Calculated properties

Crystal; System; Functional; Remark; Stable charge state across the Si0.75Ge0.25 band gap [e]
regular Si-Si bond + 2 H, near the SiO2/Si0.75Ge0.25(001) interface (Si0.75Ge0.25 strained to Si); at a depth of 1.5 Å in the Si0.75Ge0.25 from interface 1; HSE06; "one site in one model; shallow levels aren't counted; includes a wider rearrangement of the stack; its depth differs with its charge"; 0.00